DFT results

unsupported (101) nanosheet comprising 6 cationic layers of orthorhombic Pca21-ZrO2, P ∥ c, F⁻(ads) on the P+ face and substitutional F_O on the P− face, 1 of each per 37 Å² cell by one-shot HSE06 on r2SCAN+rVV10 orbitals and geometries (remark: not checked against measurements; the bare film is only metastable) → reaction energy per pair of surface charges added to the bare film, consuming HF and releasing H2O (negative = favorable) -3.541 eV, ΔIP vs. bare film (bulk VBM reference, mean of both surfaces) 0.76 eV
elementary step Si2Cl6* → SiCl2SiCl3* + Cl* on the Ni/Si-terminated NiSi(111) surface precovered by 0.6 iPr-dad nm⁻², 1.54 nm² cell, iPr-dad: 1,4-diisopropyl-1,4-diazabutadiene by RPBE//rev-vdW-DF2 (remark: the clean surface's cell may differ in width) → transition-state destabilisation relative to the clean surface, both energies referenced to the gas (positive = less stable) 0.20 eV